First-principles data

At the r²SCAN level, PdAu$_{2}$Zn$_{7}$ in P3m1, #156 shows a Fermi-level density of states of 0.28 per eV per atom. At the r²SCAN level, Sc$_{4}$SiPSe$_{2}$ in P2/m, #10 shows a Fermi-level density of states of 0.26 per eV per atom. At the r²SCAN level, WMnPd$_{6}$ in P4/mmm, #123 shows a Fermi-level density of states of 0.30 per eV per atom. According to r²SCAN, Ag$_{3}$Al in I4/mmm, #139 has a Fermi-level density of states of 0.30 per eV per atom. At the r²SCAN level, Ca$_{8}$Ga$_{2}$Al in C2/m, #12 shows a Fermi-level density of states of 0.28 per eV per atom. According to r²SCAN, Zr2NiPd3Al2 in P3m1 has a Fermi-level density of states of 0.67 per eV per atom. According to r2SCAN+rVV10, LaBi$_{2}$ in Cmmm, #65 has a Fermi-level density of states of 0.44 per eV per atom. At the r²SCAN level, YNi$_{4}$Zn$_{8}$ in I4/mmm, #139 shows a Fermi-level density of states of 0.50 per eV per atom. According to r²SCAN, BaPd$_{4}$B in P6/mmm, #191 has a Fermi-level density of states of 0.26 per eV per atom. At the r²SCAN level, MgAu$_{6}$Al$_{5}$ in Cmmm, #65 shows a Fermi-level density of states of 0.25 per eV per atom. At the r²SCAN level, Ca$_{2}$Pt$_{4}$Ga$_{3}$As in P$\bar{4}$m2, #115 shows a Fermi-level density of states of 0.29 per eV per atom. At the r²SCAN level, NiCu$_{3}$ in I4/mmm, #139 shows a Fermi-level density of states of 0.41 per eV per atom.